First-principles data

Task: estimate the r2SCAN+rVV10, against HSE06's band edges result for hydrogen at an interstitial site (H(i)) in monoclinic GaTe.
Answer: depth of the defect's deepest level from the nearer band edge 0.81 eV, donor level below the CBM 0.87 eV, acceptor level position above Ev 0.81 eV and H⁺ interstitial formation energy at the valence band edge 0.89 eV

Q: What does r2SCAN, against HSE06's band edges give for strontium incorporated on the yttrium sublattice (Sr(Y)) in BiY3O6 in R-3?
A: The depth of the defect's deepest level from the nearer band edge is 0.96 eV and the acceptor transition level of the dopant relative to the valence-band maximum is 0.96 eV.

Task: estimate the r2SCAN, against HSE06's band edges result for B on Si's site in 8H-SiC in P63mc.
Answer: depth of the defect's deepest level from the nearer band edge 0.44 eV and acceptor level position above Ev 0.44 eV

Q: What does r2SCAN, against HSE06's band edges give for calcium at an interstitial site (Ca(i)) in rhombohedral perovskite AlLaO3?
A: The depth of the defect's deepest level from the nearer band edge is 1.19 eV.